Within TASK on r²SCAN geometries, MgZnO₂ (Pmc21) with 12.5% of the Zn sites occupied by Ce (2.6×10²¹ cm⁻³) (ordered alloy, neutral dopants in a periodic supercell, undoped r2SCAN lattice parameters, without SOC) (remark: not checked against measurements; its carriers are neither clearly free nor bound) is found to have a mean energy of the lowest majority-spin Ce f level in the conduction band (above the valence band edge) of 4.85 eV, a bottom of the lowest majority-spin Ce f level in the conduction band (above the valence band edge) of 4.66 eV, a top of the lowest majority-spin Ce f level in the conduction band (above the valence band edge) of 5.28 eV, a filling of the lowest majority-spin Ce f level in the conduction band of 81 % and a share on Ce of the lowest majority-spin Ce f level in the conduction band of 87 %.